Calculated properties

According to TPSSh, ZnYInGeN4 (space group C2, monoclinic) has a median optical transition energy E_med of 6.637 eV.